DFT results

r2SCAN meta-GGA predicts that the (20-1) surface of Cu10Hg3Zn2Sn5S20 in C2 (ending in Cu over S, Sn and CuS2, from the bulk band edges) has an electron affinity χ of 5.23 eV.
r2SCAN meta-GGA predicts that the (001) surface of MgTiN2 in I41/amd (ending in N over MgTi, from the bulk band edges) has an electron affinity χ of 4.31 eV.
r2SCAN meta-GGA gives the hexagonal elpasolite Cs2NaAlF6 (10-11) surface in R-3m (2.5 F (out of 3 F) termination above Cs, from the bulk band edges) an electron affinity χ of -0.21 eV.
r2SCAN meta-GGA predicts that the (101) surface of CuZnF4 in C2/c (ending in 2 F over CuZn, from the bulk band edges) has an electron affinity χ of 5.72 eV.
r2SCAN+rVV10 predicts that the Mg3Te2Se (010) surface in Cc (MgTeSe termination above Mg, from the bulk band edges) has an electron affinity χ of 3.22 eV.
r2SCAN meta-GGA gives the elpasolite Rb2NaYF6 (110) surface (a half layer of F termination above Rb2NaYF2, from the bulk band edges) an electron affinity χ of 1.17 eV.
HSE06 hybrid DFT gives the Sr2MnZrS5 (130) surface in Cmc21 (2 S termination above S, from the bulk band edges) an electron affinity χ of 4.33 eV.
HSE06 hybrid DFT gives the (100) surface of FeHfSbO6 in P42nm (ending in 3 O over FeHfSb, from the bulk band edges) an electron affinity χ of 5.61 eV.
r2SCAN+U predicts that the 1:2 ordered perovskite barium cobalt niobate (0001) surface (a half layer of Co termination above BaO3, from the bulk band edges) has an electron affinity χ of 1.43 eV.
HSE06 hybrid DFT gives the perovskite strontium tantalum oxynitride (101) surface (a half layer of SrN termination above O, from the bulk band edges) an electron affinity χ of 3.50 eV.
HSE06 hybrid DFT predicts that the Cu2CdGeTeSe3 (20-1) surface in Cm (Ge termination above CdSe2, from the bulk band edges) has an electron affinity χ of 4.50 eV.
In experiments on SnS2 (P-3m1), the electron affinity is 4.16 eV (single crystal, 300 K, slight surface contamination, possible band bending, XPS and IPES). HSE06 hybrid DFT predicts that the 4H-tin(IV) sulfide (0001) surface (S termination above Sn, from the bulk band edges) has an electron affinity χ of 5.15 eV.